{"formula": "PbSn3S4", "sg": "Pm, monoclinic", "case": "neutral missing sulfur atom (site 2 of 4), 32-atom host supercell", "xc": "r2SCAN+rVV10", "mean outward displacement of first-shell atoms from the defect site [Å]": -0.283, "maximum host-atom displacement [Å]": 0.345}
{"formula": "ICl", "sg": "Cmcm, orthorhombic", "case": "bromine replacing iodine, sublattice concentration 1/16", "xc": "DD-r2SCANH", "theoretical widest band gap in the vicinity of the Fermi level [eV]": 3.064, "theoretical HOMO-LUMO gap [eV]": 3.064}
{"formula": "MgZrSb", "case": "(100)-oriented film, slab thickness of about 11 Å, surface indexed in the ordered cell", "xc": "DFT (LDA)", "work function φ [eV]": 4.1}
{"formula": "Sc3FeC4", "sg": "Immm", "case": "(010) surface, 4.3 Å film", "xc": "DFT-PBEsol", "specific surface energy [J/m²]": 2.5}
{"formula": "CoPt3Cu3Ni", "sg": "C2, monoclinic", "xc": "DFT-HSE06", "theoretical band-gap energy [eV]": 0.0}
{"formula": "Pt2NiAgAl6(11-20) slab", "sg": "P3m1, trigonal", "case": "4.2 Å slab", "xc": "DFT-HSE06", "remark": "doubtful: it includes the strain energy of another functional's geometry", "specific surface energy [J/m²]": 1.4}
{"formula": "SnZnTe2", "case": "atomically thin sheet", "xc": "HLE16", "remark": "doubtful", "ionization potential (IP) [eV]": 7.2}
{"formula": "MgMnSi(1 0 0) slab", "sg": "P4/nmm, tetragonal", "case": "7.6 Å slab", "xc": "DFT (LDA)", "D(E) averaged from about 0.2 eV below to about 0.2 eV above E_F [states/eV per atom]": 0.617, "spin polarisation near the Fermi level [%]": -7.90, "highest spin moment of any atom [μB]": 3.058}